compound & case & method & remark & overall permeation barrier along the optimal minimum-energy path (MEP) through the glass, referenced to the isolated gas species [eV] & bottleneck energy of the easiest diffusion path through the glass, relative to the most stable site [eV] & zero-point energy correction to the permeation barrier [eV] \\
\hline
amorphous TiSi2O6 & one triplet O2 molecule, at one cell's bottleneck, in a ring of 3 Ti, 4 Si and 7 O atoms, centred 1.98 Å from the nearest atom of the undisturbed glass, closest contact O to O 2.39 Å & r2SCAN+rVV10 & not checked against measurements; a learned potential made the glass; the search can miss sites where the gas takes an electron or reacts & 0.53 & 0.86 & 0.04 \\